Ti4ZrC4 (I4/m) was studied in HSE (remark: without LO-TO splitting), where its top zone-centre optical mode equals 664 cm^-1.
Within GGA-PBEsol, LuC3O6H3 (R3m) (remark: without LO-TO splitting) is found to have a top zone-centre optical mode of 2951 cm^-1.